formula  case  method  remark  result
the reaction HCOOH* → HCO* + OH* on Ir(211) precovered with 1.6 (EtCp) per nm²  1.82 nm² cell  harmonic transition-state theory on r²SCAN+rVV10//rev-vdW-DF2  the same calculation in rev-vdW-DF2 missed its lab check on clean surfaces' barriers  log10 of the forward rate constant in s⁻¹ (200 °C) 7.8; log10 of the forward rate constant in s⁻¹ (300 °C) 8.6; log10 of the forward rate constant in s⁻¹ (400 °C) 9.2; log10 of the backward rate constant in s⁻¹ (300 °C, per site at unit coverages) 0.0
reaction Rh(acac)(cod)* → Rh(cyclo[CCH2CH2CHCHCH2CH2CH])(acac)* + H* on Rh(211) precovered with 7.3 CO per nm²  1.78 nm² cell, acac: acetylacetonate, cod: 1,5-cyclooctadiene  harmonic transition-state theory on RPBE//rev-vdW-DF2  may be too fast, as any rise to the separated fragments isn't counted; the reactant is unbound in this method, so this means little  log10 of the forward rate constant in s⁻¹ (200 °C) 1.4; log10 of the forward rate constant in s⁻¹ (300 °C) 3.3; log10 of the forward rate constant in s⁻¹ (400 °C) 4.6